- Pd at the Σ13 (320)[001] symmetric tilt grain boundary in fcc Cu, substituting for Cu 2.7 Å from the boundary plane, one solute atom per 0.69 nm²: DFT-r2SCAN (remark: this method missed its lab check) energy of the segregated solute minus that of the solute on a substitutional site in bulk Cu -0.10 eV